Simulation summary

The band of the scissor of GeH2 bonded to Ge (mixed with the scissor of GeH2 bonded to two Ge; one mode per cell) at the reacting site after the step Ge2H6(g) → Ge2H5* + H* (at the two atoms of one dimer (bare Ge and bare Ge)) on adsorbate-free Si(001)-(2x1) (2.4 nm² cell) was studied in PBEsol (remark: not checked against measurements; the product may have lower forms; rough, from few k-points), where its sum of the two in-plane components of the infrared intensity per cell equals 210 km/mol.
The band of the skeletal bend at N bonded to two C and two Ru (the higher in wavenumber of 2 such; one mode per cell) at the reacting site after the step SiMe3(NMe2) → SiMe3* + NMe2* on Ru(0001), with a quarter layer of O in hcp hollows (2×2) (1.0 nm² cell) was studied in rev-vdW-DF2 (remark: not checked against measurements; the product may have lower forms), where its IIR per cell (E ⊥ surface) equals 0.0 km/mol.
Within r2SCAN+rVV10, the band of the wag of NH2 bonded to Hf (one mode per cell) at the reacting site after the step O-HfI3* + NH3 → O-HfI2(NH2)* + HI (earlier: HfI4 binds at O-H and loses I as HI) on hydroxylated (101) face of α-cristobalite SiO₂ with 4.9 OH nm⁻² present as single silanols (1.6 nm² cell) (remark: not checked against measurements; the product may have lower forms; less sure, as it couples to atoms that were held) is found to have an IIR per cell (E ⊥ surface) of 33 km/mol.
Within r2SCAN+rVV10, the band of the antisymmetric deformation of CH3 bonded to Al (2 modes per cell) at the reacting site after the step AlMe2* → AlMe* + Me* (earlier: AlMe3 monomer dissociates at its bond to Me) on pristine amorphous InGaZnO₄ (1.2 nm² cell) (remark: not checked against measurements; one small patch, and a learned potential made the glass; the product may have lower forms) is found to have an IIR per cell (E ⊥ surface) of 2.3 km/mol.